Formula, Case, Method, Remark, Result
amorphous gallium zinc oxide with an atomic Ga:Zn ratio of 1:2, H on metal at interstitial H (charge -1), HSE06 on r2SCAN geometries, "such values missed their lab check, which had only other elements; a learned potential made the glass; some sites include a lasting rearrangement of the glass; most sites probably have a lower form", size of the quadrupole coupling C_Q of ²H (mean over 29 sites) 0.066 MHz; size of the quadrupole coupling C_Q of ²H (lowest of 29 sites) 0.041 MHz; size of the quadrupole coupling C_Q of ²H (highest of 29 sites) 0.085 MHz; scatter (1σ) of the size of the quadrupole coupling C_Q of ²H (over 29 sites) 0.013 MHz; size of the quadrupole coupling C_Q of ²H (mean over the 3 sites where it's bonded to 1 Ga) 0.077 MHz; size of the quadrupole coupling C_Q of ²H (mean over the 7 sites where it's bonded to 1 Ga and 1 Zn) 0.071 MHz
C54-TiSi2(111) slab with one Sc atom substituted at the Ti site 1.0 Å below its Si-terminated surface, indexed with a < b < c, rev-vdW-DF2, the clean surface is partly reconstructed, height of Sc above the clean surface's top atoms -0.73 Å; displacement of Sc from the lattice site 0.24 Å; distance from Sc to the nearest Si 2.57 Å; distance from Sc to the nearest Ti 3.19 Å; Bader charge of Sc 1.31 e; largest displacement of a host atom 0.25 Å
H2 on Si-terminated PtSi(011) (cell axes b < a < c) pre-covered with 15.8 Si/nm², supercell area of 1.58 nm², RPBE//rev-vdW-DF2, the same calculation in rev-vdW-DF2 missed its lab check on clean surfaces; an adsorbed state may be short-lived; the search may have missed a lower arrangement of the layer, change in adsorption energy from the clean surface (positive if weaker) 0.02 eV
single Sn adatom at a triangular-microfacet step edge (B step) on the (0001) face of Hf, -, transition-state theory on PBEsol, the same calculation in r2SCAN+rVV10 missed its lab check on barriers, rate per path of descending the step by a hop (25 °C) 0.00012 s⁻¹; rate per path of descending the step by a hop (100 °C) 0.19 s⁻¹; rate per path of descending the step by a hop (250 °C) 900 s⁻¹; rate per path of descending the step by a hop (400 °C) 97000 s⁻¹